4H-SiC, (O$_\text{C}$ + Ga$_\text{Si}$) complex, 4H polytype, charge 0, spin 1/2, on the hexagonal site of Si and the quasi-cubic site of C, about C1 symmetry, nucleus: Si with 3 C at 1.85 Å, with the most spin by DD-PBE0 on HSE06 geometries → net unpaired spin inside the atomic Voronoi polyhedron 0.355 electrons
monoclinic HfO$_2$, (N$_\text{i}$ + Nb$_\text{Hf}$) complex, charge +1, spin 1/2, about C1 symmetry, nucleus: Nb with 7 O at 1.98 to 2.29 Å and 1 N at 2.09 Å, part of the defect, 2.09 Å from the atom with the most spin by DD-PBE0 on HSE06 geometries (remark: this charge is never the stable one) → net unpaired spin inside the atomic Voronoi polyhedron -0.024 electrons
hexagonal La2O3 [P-3m1], Ge on La's site next to a vacancy of La, charge -1, spin 1/2, about C1 symmetry, nucleus: La with 7 O at 2.34 to 2.71 Å, 2.71 Å from the atom with the most spin by PBEsol on HSE06 geometries (remark: this charge is never the stable one) → net unpaired spin inside the atomic Voronoi polyhedron -0.006 electrons
HfZrO$_4$ [Pc], (W$_\text{Hf}$ + Sc$_\text{Hf}$) complex, polar orthorhombic phase, Hf and Zr in alternate (001) planes, charge 0, spin 1/2, about C1 symmetry, nucleus: Hf with 7 O at 2.03 to 2.26 Å, 3.8 Å from the atom with the most spin by HSE06 → net unpaired spin inside the atomic Voronoi polyhedron 0.003 electrons, d contribution to the site's PAW-sphere spin magnetisation 0.002 electrons
diamond cubic Si [Fd-3m], Te on Si's site next to Zn on Si's site, charge +1, spin 1/2, about Cs symmetry, nucleus: Si with 4 Si at 2.35 to 2.36 Å, 3.79 Å from the atom with the most spin, mean of 2 alike by PBEsol on HSE06 geometries (remark: probably depends on the cell's size) → net unpaired spin inside the atomic Voronoi polyhedron 0.016 electrons